Calculated properties

When the etch step HCl(g) → Cl (on 2 Hf) + H (on 1 O) (HCl splitting its H-Cl bond, starting over Hf and O) on bare (001) surface of monoclinic HfO2 (lateral cell area of 1.06 nm²) is calculated with ωB97M-V//r2SCAN+rVV10 (remark: not checked against measurements; other bonds change too; the surface is metastable, as it has a lower form), the energy of the same dissociation (from the separated reactants to its lowest product found, which may be bonded otherwise than in the equation) is -3.09 eV.
When the etch step *ZnF2 + HF(g) → *ZnF2-F + H (on 1 O) (HF splitting its H-F bond) on fluorinated wz-ZnO(10-10), 11.9 F nm⁻² (lateral cell area of 1.34 nm²) is calculated with ωB97M-V//r2SCAN+rVV10 (remark: not checked against measurements; an adsorbed atom ends beneath the surface; other bonds change too; the surface is metastable, as it has a lower form), the energy of the same dissociation (from the separated reactants to its lowest product found, which may be bonded otherwise than in the equation) is -1.13 eV.
When the etch step *SnF + HCl(g) → *SnF-Cl + H (on 1 F) (HCl splitting its H-Cl bond) on F-terminated rutile SnO2(110) with terminal and bridging fluorine densities of 4.7 and 4.7 nm⁻², respectively (lateral cell area of 1.29 nm²) is calculated with RPBE//r2SCAN+rVV10 (remark: not checked against measurements; other bonds change too; sensitive to the slab's thickness), the energy of the same dissociation (from the separated reactants to its lowest product found, which may be bonded otherwise than in the equation) is 2.00 eV.
When the etch step HCl(g) → Cl (on 1 Ga) + H (on 1 O) (HCl splitting its H-Cl bond, starting over Zn and O) on amorphous InGaZnO4 surface bearing 6.9 OH per square nanometre (lateral cell area of 1.16 nm²) is calculated with r2SCAN+rVV10 (remark: not checked against measurements; one patch of a glass that a learned potential made; other bonds change too; the surface is metastable, as it has a lower form), the energy of the same dissociation (from the separated reactants to its lowest product found, which may be bonded otherwise than in the equation) is -1.70 eV.
When the etch step *TiF + HF(g) → *TiF-F + H (on 1 OH) (HF splitting its H-F bond; once the site has reacted with 1 HF) on bare anatase TiO2 (001) slab (lateral cell area of 1.28 nm²) is calculated with RPBE//r2SCAN+rVV10 (remark: not checked against measurements; other bonds change too), the energy of the same dissociation (from the separated reactants to its lowest product found, which may be bonded otherwise than in the equation) is -0.15 eV.
We ran RPBE//r2SCAN+rVV10 on the etch step HCl(g) → Cl (on 2 Zr) + H (on 1 O) (HCl splitting its H-Cl bond, starting over Zr and O) on clean m-ZrO2 (001) surface (periodic slab with a lateral area of 1.07 nm²) (remark: not checked against measurements; other bonds change too; the surface is metastable, as it has a lower form) and found that its energy of the same dissociation (from the separated reactants to its lowest product found, which may be bonded otherwise than in the equation) is -1.62 eV.